First-principles data

| Compound | Space group | Functional | Remark | Result |
|---|---|---|---|---|
| Al3Co2Sr | Cmcm | r²SCAN | With all its spins parallel, the crystal lies 31 meV per spin above this order in r2SCAN, which is far more than in the model. So its spins don't follow the model, and none of these values can be relied on | mean Co spin magnetic moment including the spin polarization it induces 1.28 μ_B |
| RuNaH2Cl8 | C2/m | r²SCAN+rVV10 | - | mean Ru spin magnetic moment including the spin polarization it induces 3 μ_B |
| MnTl2TeO6 | P-31c | r²SCAN+U+rVV10 | - | mean Mn spin magnetic moment including the spin polarization it induces 3 μ_B |
| TiCr2BiO8 | Cmmm | r²SCAN | - | mean Cr spin magnetic moment including the spin polarization it induces 2.5 μ_B |
| manaksite (MnNaKSi4O10) | - | r²SCAN+U | - | mean Mn spin magnetic moment including the spin polarization it induces 5 μ_B |
| Cu2Mn2O7 | Fdd2 | r²SCAN | - | mean Cu spin magnetic moment including the spin polarization it induces 0.73 μ_B; mean Mn spin magnetic moment including the spin polarization it induces 1.73 μ_B |
| NaMn(CO3)2 | P-1 | r²SCAN+U | - | mean Mn spin magnetic moment including the spin polarization it induces 4 μ_B |
| CrWY2C3 | Cm | r²SCAN | - | mean Cr spin magnetic moment including the spin polarization it induces 0.92 μ_B |
| FeWSi | Pnma | r²SCAN | - | mean Fe spin magnetic moment including the spin polarization it induces 1.98 μ_B |
| CoLi2P2O7 | C2/c | r²SCAN+U | - | mean Co spin magnetic moment including the spin polarization it induces 3 μ_B |
| Nb3Ti | Fm-3m | r²SCAN | - | mean Ti spin magnetic moment including the spin polarization it induces 0.80 μ_B |
| EuPSe3 | P21/c | r²SCAN+U | - | mean Eu spin magnetic moment including the spin polarization it induces 6.98 μ_B |